{"formula": "C₂H₃P", "sg": "Cmc2₁, orthorhombic", "case": "at a pressure of 4.5 GPa", "xc": "HSE06+D3", "lattice parameter a [Å]": 5.550, "length of lattice vector b [Å]": 4.953, "ρ [g cm⁻³]": 1.578, "average nearest-neighbour interatomic distance [Å]": 1.223, "smallest first-neighbour distance of phosphorus [Å]": 1.535, "distance from P to its farthest first-shell neighbor [Å]": 1.535}
{"formula": "SrBi2TiO6", "sg": "R3", "xc": "r2SCAN meta-GGA", "lattice parameter a [Å]": 5.912, "unit-cell parameter c [Å]": 14.79, "ρ [g cm⁻³]": 7.227, "average nearest-neighbour interatomic distance [Å]": 2.098}